DFT results

GaAl5Ni4Pt2 in I4mm, No. 107, distant dopant pair
functional: HSE
remark: doubtful: it includes the strain energy of another functional's geometry
energy change ΔE on forming the pair from isolated defects: 0.185 eV